Computed values

## Al4 C5 Zr2 [R3̄m, No. 166]
r2SCAN results
net magnetization: 0.00 Bohr magnetons per atom

## Hf2 O5 Se2 Y2 [I4/mmm, No. 139]
r2SCAN results
net magnetization: 0.00 Bohr magnetons per atom

## alpha-LaS2 [P21/c]
r2SCAN results
net magnetization: 0.00 Bohr magnetons per atom

## Cd1 Li2 S4 Si1 [I4̄2m, No. 121]
r2SCAN+rVV10 results
net magnetization: 0.00 Bohr magnetons per atom

## γ-TiCu [P4/nmm, No. 129]
PBE results
net magnetization: 0.00 Bohr magnetons per atom

## Al5 Cu1 Th3 [P6̄2m, No. 189]
r2SCAN results
net magnetization: 0.00 Bohr magnetons per atom

## defect chalcopyrite ZnGa₂Se₄
r2SCAN+rVV10 results
net magnetization: 0.00 Bohr magnetons per atom

## La2 O12 W3 [C2/c, No. 15]
r2SCAN results
net magnetization: 0.00 Bohr magnetons per atom

## CdI2-type HfTe₂
r2SCAN+rVV10 results
net magnetization: 0.00 Bohr magnetons per atom

## rock-salt ScSb
PBE results
net magnetization: 0.00 Bohr magnetons per atom

## Ba1 Ir7 Th1 [R3̄m, No. 166]
PBE results
net magnetization: 0.00 Bohr magnetons per atom

## W2AlB2 [P4/mbm]
r2SCAN results
net magnetization: 0.00 Bohr magnetons per atom

## Hg1 Zr3 [Pm3̄m, No. 221]
r2SCAN results
net magnetization: 0.00 Bohr magnetons per atom

## Li1 O3 Pa1 [R3̄m, No. 166]
r2SCAN+rVV10 results
net magnetization: 0.00 Bohr magnetons per atom

## Hf2CuSi6 [Cmmm]
r2SCAN results
net magnetization: 0.00 Bohr magnetons per atom

## Ba1 Ga2 Ge1 Se6 [P1, No. 1]
r2SCAN+rVV10 results
net magnetization: 0.00 Bohr magnetons per atom

## As1 Ba1 Na1 [P4/nmm, No. 129]
r2SCAN+rVV10 results
net magnetization: 0.00 Bohr magnetons per atom

## defect chalcopyrite HgAl2Se4 [I-4]
HSE06 results
net magnetization: 0.00 Bohr magnetons per atom

## ZnZrSb2O8 [P2]
r2SCAN results
net magnetization: 0.00 Bohr magnetons per atom

## Bi2 Th1 [P4/nmm, No. 129]
PBE results
net magnetization: 0.00 Bohr magnetons per atom

## C15 MgCu₂
PBE results
net magnetization: 0.00 Bohr magnetons per atom

## Ac1 B4 Ir4 [P4₂/n, No. 86]
PBEsol results
net magnetization: 0.00 Bohr magnetons per atom

## Nb1 O4 Tl1 [P2/c, No. 13]
r2SCAN+rVV10 results
net magnetization: 0.00 Bohr magnetons per atom

## Lu1 Pb1 Pd1 [F4̄3m, No. 216]
r2SCAN+rVV10 results
net magnetization: 0.00 Bohr magnetons per atom